Calculations on a (111) slab of Ni (film 7.9 angstroms in thickness) with revPBE yield a density of states N(E) averaged over approximately EF ± 0.2 eV of 1.633 states/eV per atom, a spin polarization P close to the Fermi level of -80.00 % and a largest atomic spin magnetic moment of 0.692 μ_B.
With r²SCAN, we obtain for a thin film exposing the (112̄0) face of CoNiSi₄ (~9 Å slab cut parallel to {110} of the cubic parent structure, with Ir occupying the outermost Co sites) a density of states N(E) averaged over approximately EF ± 0.2 eV of 0.318 states/eV per atom.
Calculations on the (001) surface of ZrB12 in Fm-3m (11.1 Å film) with r²SCAN yield a density of states N(E) averaged over approximately EF ± 0.2 eV of 0.150 states/eV per atom.
Calculations on rock-salt HfC in Fm-3m with GGA-PBE yield a density of states N(E) averaged over approximately EF ± 0.2 eV of 0.133 states/eV per atom.
With GGA-PBEsol, we obtain for a thin film exposing the (001) face of Si₂Ti (~9 Å thick) a density of states N(E) averaged over approximately EF ± 0.2 eV of 0.799 states/eV per atom.
Calculations on a (110) slab of Heusler Co₂MnSi (film 5.9 angstroms in thickness) with r²SCAN yield a density of states N(E) averaged over approximately EF ± 0.2 eV of 0.526 states/eV per atom, a spin polarization P close to the Fermi level of 17.54 % and a largest atomic spin magnetic moment of 3.598 μ_B.
With BLYP, we obtain for the (100) surface of WIrO4 in Cmmm (13.2 Å film) a density of states N(E) averaged over approximately EF ± 0.2 eV of 0.465 states/eV per atom.
Calculations on a (001) slab of tetragonal C₂La (film 6.5 angstroms in thickness) with LDA yield a density of states N(E) averaged over approximately EF ± 0.2 eV of 0.305 states/eV per atom.
Calculations on a 2D sheet of monoclinic Se₆Sn₂Ti in #12 (2-layer stack) with PBE+D3(BJ) yield a density of states N(E) averaged over approximately EF ± 0.2 eV of 0.241 states/eV per atom.
With GGA-PBEsol, we obtain for a (110) slab of monoclinic Al₂CHf₆N in #12 (film 12.7 angstroms in thickness) a density of states N(E) averaged over approximately EF ± 0.2 eV of 0.762 states/eV per atom.
With LDA, we obtain for a (112̄0) slab of rhombohedral AlIr in #166 (film 5.6 angstroms in thickness) (remark: doubtful) a density of states N(E) averaged over approximately EF ± 0.2 eV of 0.898 states/eV per atom.
Calculations on orthorhombic BaSi in #63 with r²SCAN yield a density of states N(E) averaged over approximately EF ± 0.2 eV of 0.248 states/eV per atom.
With LDA, we obtain for a 2D sheet of 1T-CrTe₂ in #164 (4-layer stack) a density of states N(E) averaged over approximately EF ± 0.2 eV of 0.624 states/eV per atom, a spin polarization P close to the Fermi level of 52.30 % and a largest atomic spin magnetic moment of 2.550 μ_B.
Calculations on a (110) slab of tetragonal IrRuSi₂ in #123 (film 14.8 angstroms in thickness) with GGA-PBEsol yield a density of states N(E) averaged over approximately EF ± 0.2 eV of 0.463 states/eV per atom.
With GGA-PBEsol, we obtain for the (001) surface of Co5Ni in P2/m (6.0 Å film) a density of states N(E) averaged over approximately EF ± 0.2 eV of 1.417 states/eV per atom, a spin polarization P close to the Fermi level of -79.93 % and a largest atomic spin magnetic moment of 1.723 μ_B.
With GGA-PBEsol, we obtain for a (0001) slab of 2H-Au (film 4.8 angstroms in thickness) (remark: doubtful) a density of states N(E) averaged over approximately EF ± 0.2 eV of 0.310 states/eV per atom.
Calculations on monoclinic CoGeIrSi in #4 with r²SCAN (remark: doubtful) yield a density of states N(E) averaged over approximately EF ± 0.2 eV of 0.226 states/eV per atom.
Calculations on monoclinic S₂Se₂SnTi in #8 with r2SCAN+D3(BJ) yield a density of states N(E) averaged over approximately EF ± 0.2 eV of 0.193 states/eV per atom.
Calculations on the (101) surface of BaMn2P2 in I4/mmm (10.8 Å film) with vdW-DF-C09 yield a density of states N(E) averaged over approximately EF ± 0.2 eV of 0.700 states/eV per atom, a spin polarization P close to the Fermi level of -42.10 % and a largest atomic spin magnetic moment of 2.862 μ_B.
Calculations on the (100) surface of Cu2Sb in P4/nmm (9.9 Å film) with GGA-PBEsol yield a density of states N(E) averaged over approximately EF ± 0.2 eV of 0.291 states/eV per atom.
Calculations on a (010) slab of orthorhombic AuGa in #62 (film 3.7 angstroms in thickness) with GGA-PBEsol (remark: doubtful) yield a density of states N(E) averaged over approximately EF ± 0.2 eV of 0.381 states/eV per atom.
Calculations on a (110) slab of tetragonal CdCoIrSi in #99 (film 8.0 angstroms in thickness) with optB88-vdW yield a density of states N(E) averaged over approximately EF ± 0.2 eV of 0.696 states/eV per atom, a spin polarization P close to the Fermi level of -29.73 % and a largest atomic spin magnetic moment of 0.668 μ_B.
Calculations on monoclinic PdPtSe₂Te₂ in #6 with r2SCAN+rVV10 yield a density of states N(E) averaged over approximately EF ± 0.2 eV of 0.399 states/eV per atom.
Calculations on the (010) surface of MoP2 in Cmc21 (11.1 Å film) with GGA-PBE yield a density of states N(E) averaged over approximately EF ± 0.2 eV of 0.254 states/eV per atom.